Formula	Case	Theory	Shortest copper-iridium distance [Å]	Bader charge on the copper solute [e]	Expansion normal to the boundary relative to the clean boundary [Å]
Cu at the Σ9 (221)[1-10] symmetric tilt grain boundary in fcc Ir	substituting for Ir, 1.13 solute atoms per nm²	r²SCAN	2.53	0.37	-0.01